Computed values

A15 Mo3Si, point defect Sb_Si, 1 in every 8 substituted by LDA (remark: doubtful: it includes the strain energy of another functional's geometry) → ΔE_sub 1.92 eV
ZnAl (space group P4/mmm), point defect Cu_Zn, 1 in every 16 substituted by HISS → density of states N(E) averaged over approximately EF ± 0.4 eV 0.254 states/eV per atom
VTiTaO6 (space group P42nm) by r²SCAN+D3(BJ) → theoretical maximum gap around the Fermi energy 1.182 eV, theoretical E_LUMO − E_HOMO 0.454 eV
Ni6SnSe2 (space group Cm), point defect Bi_Sn, 1 in every 4 substituted by HSE06 → ΔE_sub 1.30 eV
Co2Ag2Cu (space group R3m), neutral point defect V_Co (next to 3 Ag, 6 Co and 3 Cu), 35-atom supercell by SOGGA11 → density of states N(E) averaged over approximately EF ± 0.4 eV 1.035 states/eV per atom, DOS spin polarization near EF -68.42 %, M_tot per cell 21.63 Bohr magnetons, maximum site-projected spin moment 1.737 Bohr magnetons
TaW4Mo4 (space group I4/mmm) by PET-OMat-S (machine-learned potential) → volume 16.2 A^3/atom
La2OS2 (space group Ibam), point defect P_O, 1 in every 6 substituted by HSE06 → theoretical maximum gap around the Fermi energy 1.127 eV, theoretical E_LUMO − E_HOMO 0.000 eV
CaSc4NiO8 (space group R3m) by r²SCAN → lattice parameter along the a axis 6.334 angstrom, c 15.11 angstrom
Ta8Rh, (110)-cut slab, about 14 Å thick, with molybdenum in place of the outermost tantalum by PBEsol → vacuum work function 4.76 eV
MnPd3Ga2 (110) (space group P4/mmm), film 4.4 angstroms in thickness by r²SCAN → density of states N(E) averaged over approximately EF ± 0.2 eV 0.480 states/eV per atom, maximum site-projected spin moment 4.344 Bohr magnetons
Mg3Pt2PdGa3 (space group P31m), neutral Ga-on-Pt antisite, 27-atom cell, from the pure elements by rVV10 (remark: doubtful: it includes the strain energy of another functional's geometry) → formation energy 1.82 eV
In8N3Sb5 (space group Cm), neutral In vacancy (site 1 of 8), 48-atom cell, from the pure elements by r²SCAN+SOC (remark: doubtful: it includes the strain energy of another functional's geometry) → formation energy 0.90 eV